Task: estimate the r2SCAN result for TaNb₆Mo₂(1 0 0) surface (space group C2/m) (4.9 Å thick film).
Answer: surface energy 2.82 J/m2

Q: What does r2SCAN+rVV10 give for Mn3FeB3C (space group Pm)?
A: The volume is 8.3 Å³/atom.

Q: What does PBEsol give for a neutral selenium-site vacancy (site 1 of 4) in Mg₂PbSnSe₄ (space group Pmm2) (32-site supercell, all Δμ = 0 relative to the elemental phases)?
A: The formation energy is 2.79 eV.

Q: What does MACE-MPA-0 (machine-learned potential) give for niobium at a substitutional site in Au (space group Fm3̄m) (1 out of 27)?
A: The substitution energy is 0.14 eV.

Q: What does PBEsol give for HfZr2Rh3 (space group Immm)?
A: The volume is 17.5 Å³/atom.

Task: estimate the LDA result for TiSe(1 1 0) surface (space group Pnma) (6.0 Å thick film).
Answer: work function 4.01 eV

Q: What does PET-OMat-S (machine-learned potential) give for a substitutional lead impurity at the tantalum site in Ti₃Ta₂C₄ (space group C2/m) (1 out of 6)?
A: The substitution energy is 4.99 eV.

Q: What does HSE06 give for the (010) surface of FeRhS4 (space group P21/c) (5.5 Å film) (remark: doubtful: it includes the strain energy of another functional's geometry)?
A: The surface energy is 0.62 J/m2.

Q: What does WC give for Y₂ZnAl (space group P4/mmm)?
A: The density of states within about 0.2 eV of the Fermi level is 0.622 states/eV per atom and the mean Fermi velocity is 3.381 10⁵ m/s.

Q: What does LDA give for a substitutional tin impurity at the gallium site (site 1 of 2) in BaGa₂O₄ (space group Cc) (1 out of 8)?
A: The net spin moment of the cell is 0.958 μB and the largest spin moment on one atom is 0.175 μB.

Task: estimate the HSE06 result for a substitutional indium impurity at the silicon site in ZrNi₂Si₂ (space group I4/mmm) (1 out of 10).
Answer: density of states within about 0.4 eV of the Fermi level 0.394 states/eV per atom

Q: What does sX-LDA give for a 2D form of ZnTeMoO₆ (space group P2₁2₁2) (2-layer)?
A: The computed band gap is 4.02 eV.

Q: What does vdW-DF2 give for In substituting for Al in PtNi3Al4 (space group I4/mmm) (1 in 16) (remark: doubtful: it includes the strain energy of another functional's geometry)?
A: The substitution energy is 2.00 eV.

Task: estimate the r2SCAN result for CdHg₂SeO₆(1 0 0) surface (space group P1̄) (11.9 Å thick film).
Answer: mean distance to the nearest neighbour 1.863 Å, distance between the film's outermost nuclei 11.20 Å and shortest distance between two atoms 1.623 Å

Q: What does HSEsol give for the (0001) surface of Rh2NiAl4 (space group R-3m) (13.3 Å film)?
A: The computed band gap is 0.00 eV.

Task: estimate the HSEsol+SOC result for a (001)-oriented film of HfNb₆Mo₂ (around 9 Å in thickness, indices relative to the ordered structure's axes, outermost Nb exchanged for Ti).
Answer: density of states within about 0.2 eV of the Fermi level 0.737 states/eV per atom